First-principles data

Ba2ZrFeO6 (barium zirconium iron oxide) (I4/mmm), neutral vacancy on the barium sublattice, vs. pure elements, 30 atoms/cell | HSE06 hybrid DFT (remark: doubtful: it includes the strain energy of another functional's geometry) | formation energy E_f: 9.19 eV
C2 Hf2 N5 Ti5 (C2/m), neutral vacancy on the hafnium sublattice, vs. pure elements, 42 atoms/cell | TM (remark: doubtful: it includes the strain energy of another functional's geometry) | formation energy E_f: 4.83 eV
ordered SnS1.5Se0.5 (P3m1), neutral krypton interstitial, vs. pure elements, 24 atoms/cell | rev-vdW-DF2 | formation energy E_f: 2.75 eV
TiNbPdZn (P4mm), neutral Pd vacancy, 32-atom cell, from the pure elements | HSE06 hybrid DFT (remark: doubtful: it includes the strain energy of another functional's geometry) | formation energy E_f: 2.49 eV
MgZn3SeTe3 (Cm), neutral Se-on-Te antisite (next to 2 Mg and 2 Zn), 32-atom cell, from the pure elements | DFT-LDA (remark: doubtful: it includes the strain energy of another functional's geometry) | formation energy E_f: -0.59 eV
CsRbHgTe (F-43m), neutral Cs-on-Rb antisite, 32-atom cell, from the pure elements | GGA-PBEsol | formation energy E_f: -0.09 eV
ordered Sn0.25Ge0.5Si0.25Se2 (P-4), neutral vacancy on the silicon sublattice, vs. pure elements, 48 atoms/cell | r²SCAN+D3(BJ)-ATM | formation energy E_f: 3.94 eV
Sr4GeTeI2 (P2/m), neutral I-on-Te antisite, 32-atom cell, from the pure elements | MACE-MPA-0+D3(BJ) (machine-learned potential) | formation energy E_f: 0.54 eV
intermetallic Zr2Ti3Al (P-62c), neutral antisite aluminum on the zirconium sublattice, vs. pure elements, 36 atoms/cell | PET-OMat-S (machine-learned potential) | formation energy E_f: -0.16 eV
YScCu (P4/nmm), neutral Cu vacancy, 24-atom cell, from the pure elements | GGA-PBEsol | formation energy E_f: 1.23 eV
MgHfPtZn (F-43m), neutral N interstitial, 32-atom cell, from the pure elements | r²SCAN+SOC (remark: doubtful: it includes the strain energy of another functional's geometry) | formation energy E_f: -0.60 eV
SrIr2Si2 (I4/mmm), neutral Si vacancy, 45-atom cell, from the pure elements | GGA-PBEsol | formation energy E_f: 3.61 eV
C1 N3 Zr4 (P-1), neutral antisite carbon on the nitrogen sublattice (site 3 of 3), vs. pure elements, 32 atoms/cell | BEEF-vdW (remark: doubtful: it includes the strain energy of another functional's geometry) | formation energy E_f: 1.29 eV
ordered PbS0.25Se0.5Te0.25 (P2/m), neutral antisite tellurium on the lead sublattice (next to 1 S, 3 Se and 2 Te), vs. pure elements, 32 atoms/cell | SevenNet-0 (machine-learned potential) | formation energy E_f: 1.37 eV
TiSn4Se10 (P-3m1), neutral H interstitial, 45-atom cell, from the pure elements | OFR2 (remark: doubtful: it includes the strain energy of another functional's geometry) | formation energy E_f: 0.77 eV
Br4 Te1 (P-1), neutral vacancy on the tellurium sublattice, supercell of 30 atoms, under bromine-rich conditions | PET-OMat-S+D3(BJ) (machine-learned potential) | formation energy E_f: -0.79 eV
intermetallic Mo2NiAl9 (P1), neutral vacancy on the aluminum sublattice (site 1 of 5), vs. pure elements, 36 atoms/cell | r2SCAN meta-GGA | formation energy E_f: 1.69 eV
Ni2AlO4 (I41/amd), neutral Al vacancy, 28-atom cell, from the pure elements | HSE06 hybrid DFT (remark: doubtful: it includes the strain energy of another functional's geometry) | formation energy E_f: 8.60 eV
Pb7Bi4Se13 (lead bismuth selenide) (P-1), neutral vacancy on the selenium sublattice (site 7 of 7), vs. pure elements, 48 atoms/cell | r2SCAN meta-GGA | formation energy E_f: 1.91 eV
MgInBi (F-43m), neutral In-on-Mg antisite, 24-atom cell, from the pure elements | SCAN (remark: doubtful: it includes the strain energy of another functional's geometry) | formation energy E_f: 0.75 eV
Re1 S2 Se6 W3 (Pm), neutral vacancy on the selenium sublattice (site 1 of 6), vs. pure elements, 24 atoms/cell | PET-OMAD-S (machine-learned potential) (remark: doubtful: it includes the strain energy of another functional's geometry) | formation energy E_f: 3.12 eV
Ta5Nb3C4 (Cm), neutral C vacancy (next to 3 Nb and 3 Ta), 36-atom cell, from the pure elements | PET-OMat-S (machine-learned potential) | formation energy E_f: 2.73 eV
Pt2 S2 Se4 Sn1 (Cm), neutral vacancy on the selenium sublattice (site 2 of 4), vs. pure elements, 36 atoms/cell | BEEF-vdW (remark: doubtful: it includes the strain energy of another functional's geometry) | formation energy E_f: 1.56 eV
ordered Cd0.5Hg0.5S0.5Te0.5 (I212121), neutral vacancy on the sulfur sublattice, vs. pure elements, 32 atoms/cell | r2SCAN meta-GGA | formation energy E_f: 1.70 eV
Ge5 Si8 Sn1 (R3m), neutral hydrogen interstitial, vs. pure elements, 42 atoms/cell | HSE06 hybrid DFT (remark: doubtful: it includes the strain energy of another functional's geometry) | formation energy E_f: 1.57 eV
PdCuGaO4 (Imma), neutral Cu vacancy, 28-atom cell, from the pure elements | DFT-LDA (remark: doubtful: it includes the strain energy of another functional's geometry) | formation energy E_f: 2.01 eV
Mn2FeGa (Fm-3m), neutral Mn vacancy, 32-atom cell, from the pure elements | GGA-PBEsol | formation energy E_f: 1.03 eV
intermetallic Pd5AuIn4 (P4/mmm), neutral antisite palladium on the gold sublattice, vs. pure elements, 40 atoms/cell | N12 (remark: doubtful: it includes the strain energy of another functional's geometry) | formation energy E_f: 0.00 eV
BaH2O7Br2 (C2/c), neutral O interstitial, 24-atom cell, from the pure elements | r²SCAN+D3(BJ) | formation energy E_f: 1.04 eV
HfFeB4 (hafnium iron boride) (Cmmm), neutral antisite iron on the boron sublattice (site 1 of 3), vs. pure elements, 24 atoms/cell | MACE-MPA-0 (machine-learned potential) | formation energy E_f: 3.22 eV
Gd2 O7 Si2 (P21/c), neutral vacancy on the oxygen sublattice (site 3 of 4), vs. pure elements, 44 atoms/cell | HSE06 hybrid DFT (remark: doubtful: it includes the strain energy of another functional's geometry) | formation energy E_f: 6.15 eV
ordered Mg0.5Cd0.5S0.5Te0.5 (Pmm2), neutral vacancy on the cadmium sublattice, vs. pure elements, 32 atoms/cell | PET-OMat-S (machine-learned potential) | formation energy E_f: 2.41 eV